In2SeS (Cm), sheet, thickness 1 layer; vdW-DF-cx; CBM depth below vacuum 4.3 eV